DFT results

We ran HSE06-D3(BJ)//r²SCAN+rVV10 on the reaction N-SiH2(NEt2)* + H → N-SiH2* + HNEt2 (ligand's removal by a hydrogen atom; following N-H* + SiH2(NEt2)2 → N-SiH2(NEt2)* + HNEt2; the grafted Si is bonded to one NH of the surface) on β-Si3N4(0001) with 6.0 NH2 and 6.0 NH per nm² (1.50 nm² cell) (remark: not checked against measurements; includes a rearrangement after desorption; the saddle covers only part of the step) and found that its overall reaction barrier, maximum energy rise from any state to a subsequent state, including product desorption is 0.47 eV.